Within HSE06 (partly with r2SCAN force constants) + T-matrix and Boltzmann transport, a vacancy on the O sublattice of ZnInGaO4 (zinc indium gallium oxide) in R3m (ordered cell, site: O (nearest neighbors 1 Ga, 3 Zn), charge state: +2, defect conc.: 1e20 cm^-3, carrier scattering excluded) (remark: the same calculation in r2SCAN missed its lab check on dopants that give free carriers; the defect's scattering is probably a little low; the real, disordered material conducts heat much less well; a lower structure may have been missed; this charge state may not be the stable one) is found to have a lattice thermal conductivity at 300 K (perpendicular to c) of 20.3 W/(m K) and a lattice thermal conductivity at 300 K (along c) of 14.9 W/(m K).

Within DD-RSH-CAM, a W_i center in InP (indium phosphide) (remark: a lower state may be missing; spin-orbit coupling matters here, and is left out; less sure for a partly filled d or f shell; this method missed its lab check) is found to have a transition level above valence band (+3/+2) of 0.42 eV, a transition level below conduction band (+3/+2) of 1.03 eV, a transition level above valence band (+2/+1) of 1.01 eV and a transition level below conduction band (+2/+1) of 0.44 eV.

An In atom (neighbours O at 2.02, 2.15, 2.15, 2.23 and 2.37 Å; nearest metal Zn at 2.96 Å; 2.27 Å from the defect) at an O vacancy holding one H (charge 0; as H on metal; the missing O was bonded to 1 In, 1 Ga and 2 Zn; nearest metals In at 1.7 Å, In at 2.2 Å, In at 2.3 Å, Zn at 2.9 Å and Ga at 3.4 Å) in amorphous In-Ga-Zn oxide (In:Ga:Zn = 4:2:3) was studied in DFT (r2SCAN) (remark: not checked against measurements; a learned potential made the glass; this method's Ga and In couplings were 30 to 70% too small in two measured radicals; the isotropic part lacks core polarization; this form is never the stable one in HSE06), where its isotropic ¹¹⁵In hyperfine coupling equals 544 MHz, its principal ¹¹⁵In hyperfine value (smallest in size) equals 508 MHz, its principal ¹¹⁵In hyperfine value (middle in size) equals 510 MHz and its principal ¹¹⁵In hyperfine value (largest in size) equals 614 MHz.

The reaction Ru(tmm)(CO)3 → Ru(tmm)(CO)2* + CO* (Ru(tmm)(CO)3 = tricarbonyl(trimethylenemethane)ruthenium) at a full inhibitor layer of 3-hexyne (bound by hexyne → C6H9* + ½ H2; 3.4 per nm²) on bare Co(0001) (1.47 nm² cell) was studied in rev-vdW-DF2//r2SCAN+rVV10 (remark: not checked against measurements), where its reaction energy (from the separated reactants to the adsorbed products) equals -0.20 eV.

Within DFT (PBEsol), ZnO (wurtzite), Mg content 33.3% of cation sites ((0001) film, equibiaxial strain -1%, one SQS realization (Zn32Mg16O48), lowest unconstrained path found for polarization switching in 48 f.u.) (remark: not checked against measurements) is found to have a switching barrier of 56.8 meV per formula unit.

the aqueous cleavage of the Si-O bond of Si(OH)3-OSiH3 (a cluster model of SiO2) by water (helped by ethylenediamine) (3 further explicit waters, etchant at 1 mol/L, associative path) was studied in LC-ωPBE-D3(BJ)/SMD//B3LYP-D4 (remark: this method missed its lab check; the change with temperature is unreliable), where its log10 of the Eyring rate per bond in s⁻¹ (80 °C, 1 mol/L of etchant) equals 3.7.

RuH(PF3)2* on mixed Ru/Si-terminated RuSi(110) (CsCl structure) was studied in rev-vdW-DF2 (remark: this method missed its lab check), where its formation energy (against Ru(s), HF(g), PH3(g) and H2(g)) equals -4.98 eV.

The reaction AlI3* → Al vacancy + AlI3(g) at a top Al atom (originally bonded to 3 O and 3 F) on fluorinated α-Al2O3(0001) with 15.3 F/nm² (surface unit cell of 1.37 nm²) was studied in HSE06-D3(BJ)//r2SCAN+rVV10 (remark: not checked against measurements), where its desorption energy of the etch product equals 1.21 eV.